First-principles data

According to binary-encounter-Bethe (BEB) theory on Hartree-Fock orbitals with an ωB97M-V threshold, gaseous PtBr3 (name: platinum tribromide) (remark: not checked against measurements; Hartree-Fock's electronic state may differ from DFT's) has a total ionisation cross section σ$_{ion}$ for 70 eV electrons of 16.1 Å², a total ionisation cross section σ$_{ion}$ for 100 eV electrons of 15.4 Å², a total ionisation cross section σ$_{ion}$ for 200 eV electrons of 11.9 Å², a total ionisation cross section σ$_{ion}$ for 500 eV electrons of 6.89 Å² and a total ionisation cross section σ$_{ion}$ for 1000 eV electrons of 4.15 Å².

At the binary-encounter-Bethe (BEB) theory on Hartree-Fock orbitals with an ωB97M-V threshold level, gaseous SiFI (name: fluoroiodosilylene) (remark: not checked against measurements) shows a total ionisation cross section σ$_{ion}$ for 70 eV electrons of 9.02 Å², a total ionisation cross section σ$_{ion}$ for 100 eV electrons of 8.44 Å², a total ionisation cross section σ$_{ion}$ for 200 eV electrons of 6.40 Å², a total ionisation cross section σ$_{ion}$ for 500 eV electrons of 3.65 Å² and a total ionisation cross section σ$_{ion}$ for 1000 eV electrons of 2.19 Å².

At the binary-encounter-Bethe (BEB) theory on Hartree-Fock orbitals with an ωB97M-V threshold level, gaseous MgCl(NH2) (name: amidochloromagnesium) (remark: not checked against measurements) shows a total ionisation cross section σ$_{ion}$ for 70 eV electrons of 8.62 Å², a total ionisation cross section σ$_{ion}$ for 100 eV electrons of 8.19 Å², a total ionisation cross section σ$_{ion}$ for 200 eV electrons of 6.27 Å², a total ionisation cross section σ$_{ion}$ for 500 eV electrons of 3.58 Å² and a total ionisation cross section σ$_{ion}$ for 1000 eV electrons of 2.14 Å².

According to binary-encounter-Bethe (BEB) theory on Hartree-Fock orbitals with an ωB97M-V threshold, gaseous GaCpMe2 (name: (cyclopentadienyl)dimethylgallium) (remark: not checked against measurements) has a total ionisation cross section σ$_{ion}$ for 70 eV electrons of 20.0 Å², a total ionisation cross section σ$_{ion}$ for 100 eV electrons of 19.4 Å², a total ionisation cross section σ$_{ion}$ for 200 eV electrons of 15.4 Å², a total ionisation cross section σ$_{ion}$ for 500 eV electrons of 9.19 Å² and a total ionisation cross section σ$_{ion}$ for 1000 eV electrons of 5.65 Å².

At the binary-encounter-Bethe (BEB) theory on Hartree-Fock orbitals with an ωB97M-V threshold level, gaseous RuI2 (name: ruthenium diiodide) (remark: not checked against measurements; its ionization threshold is unsure; Hartree-Fock's electronic state may differ from DFT's) shows a total ionisation cross section σ$_{ion}$ for 70 eV electrons of 14.7 Å², a total ionisation cross section σ$_{ion}$ for 100 eV electrons of 13.6 Å², a total ionisation cross section σ$_{ion}$ for 200 eV electrons of 10.2 Å², a total ionisation cross section σ$_{ion}$ for 500 eV electrons of 5.75 Å² and a total ionisation cross section σ$_{ion}$ for 1000 eV electrons of 3.44 Å².

According to binary-encounter-Bethe (BEB) theory on Hartree-Fock orbitals with an ωB97M-V threshold, gaseous WO2(OH) (name: hydroxodioxotungsten) (remark: not checked against measurements; Hartree-Fock's electronic state may differ from DFT's) has a total ionisation cross section σ$_{ion}$ for 70 eV electrons of 7.89 Å², a total ionisation cross section σ$_{ion}$ for 100 eV electrons of 8.13 Å², a total ionisation cross section σ$_{ion}$ for 200 eV electrons of 7.04 Å², a total ionisation cross section σ$_{ion}$ for 500 eV electrons of 4.44 Å² and a total ionisation cross section σ$_{ion}$ for 1000 eV electrons of 2.77 Å².

According to binary-encounter-Bethe (BEB) theory on Hartree-Fock orbitals with an ωB97M-V threshold, gaseous SnFI2 (name: fluorodiiodotin) (remark: not checked against measurements) has a total ionisation cross section σ$_{ion}$ for 70 eV electrons of 14.0 Å², a total ionisation cross section σ$_{ion}$ for 100 eV electrons of 13.0 Å², a total ionisation cross section σ$_{ion}$ for 200 eV electrons of 9.71 Å², a total ionisation cross section σ$_{ion}$ for 500 eV electrons of 5.48 Å² and a total ionisation cross section σ$_{ion}$ for 1000 eV electrons of 3.27 Å².

At the binary-encounter-Bethe (BEB) theory on Hartree-Fock orbitals with an ωB97M-V threshold level, gaseous TeMe (name: methyltellurium) (remark: not checked against measurements) shows a total ionisation cross section σ$_{ion}$ for 70 eV electrons of 8.38 Å², a total ionisation cross section σ$_{ion}$ for 100 eV electrons of 7.70 Å², a total ionisation cross section σ$_{ion}$ for 200 eV electrons of 5.65 Å², a total ionisation cross section σ$_{ion}$ for 500 eV electrons of 3.12 Å² and a total ionisation cross section σ$_{ion}$ for 1000 eV electrons of 1.85 Å².

According to binary-encounter-Bethe (BEB) theory on Hartree-Fock orbitals with an ωB97M-V threshold, gaseous AlMe3 (name: trimethylaluminium (TMA)) (remark: not checked against measurements) has a total ionisation cross section σ$_{ion}$ for 70 eV electrons of 12.5 Å², a total ionisation cross section σ$_{ion}$ for 100 eV electrons of 11.9 Å², a total ionisation cross section σ$_{ion}$ for 200 eV electrons of 9.15 Å², a total ionisation cross section σ$_{ion}$ for 500 eV electrons of 5.22 Å² and a total ionisation cross section σ$_{ion}$ for 1000 eV electrons of 3.12 Å².

According to binary-encounter-Bethe (BEB) theory on Hartree-Fock orbitals with an ωB97M-V threshold, gaseous iBu (name: isobutyl radical) (remark: not checked against measurements) has a total ionisation cross section σ$_{ion}$ for 70 eV electrons of 10.8 Å², a total ionisation cross section σ$_{ion}$ for 100 eV electrons of 10.5 Å², a total ionisation cross section σ$_{ion}$ for 200 eV electrons of 8.32 Å², a total ionisation cross section σ$_{ion}$ for 500 eV electrons of 4.85 Å² and a total ionisation cross section σ$_{ion}$ for 1000 eV electrons of 2.93 Å².

According to binary-encounter-Bethe (BEB) theory on Hartree-Fock orbitals with an ωB97M-V threshold, gaseous TeCl(OiPr) (name: chloro(isopropoxo)tellurium) (remark: not checked against measurements) has a total ionisation cross section σ$_{ion}$ for 70 eV electrons of 16.8 Å², a total ionisation cross section σ$_{ion}$ for 100 eV electrons of 16.2 Å², a total ionisation cross section σ$_{ion}$ for 200 eV electrons of 12.7 Å², a total ionisation cross section σ$_{ion}$ for 500 eV electrons of 7.40 Å² and a total ionisation cross section σ$_{ion}$ for 1000 eV electrons of 4.47 Å².

According to binary-encounter-Bethe (BEB) theory on Hartree-Fock orbitals with an ωB97M-V threshold, gaseous StBu (name: tert-butanethiyl radical) (remark: not checked against measurements) has a total ionisation cross section σ$_{ion}$ for 70 eV electrons of 14.0 Å², a total ionisation cross section σ$_{ion}$ for 100 eV electrons of 13.5 Å², a total ionisation cross section σ$_{ion}$ for 200 eV electrons of 10.5 Å², a total ionisation cross section σ$_{ion}$ for 500 eV electrons of 6.08 Å² and a total ionisation cross section σ$_{ion}$ for 1000 eV electrons of 3.66 Å².